Computed values

1. amorphous SiO2 film surface with an areal OH density of 4.1/nm², reaction Ru(tmm)(CO)3 → Ru(tmm)(CO)2* + CO (Ru(tmm)(CO)3 = tricarbonyl(trimethylenemethane)ruthenium) at a full inhibitor layer of (3-aminopropyl)triethoxysilane (bound by APTES + H* → SiC7H18NO2* + C2H6O; 1.4 per nm²), 1.45 nm² cell, gas at 10 Pa: transition-state theory on HSE06-D3(BJ)//r2SCAN+rVV10 (remark: not checked against measurements; from a constrained structure, not a true saddle; one patch of a glass that a learned potential made; other bonds change too; the slab has a lower form; with estimated vibrations) log10 of the net turnover frequency in s⁻¹ at 150 °C, neglecting competing reactions -21.9, log10 of the net turnover frequency in s⁻¹ at 250 °C, neglecting competing reactions -18.0, log10 of the net turnover frequency in s⁻¹ at 350 °C, neglecting competing reactions -15.4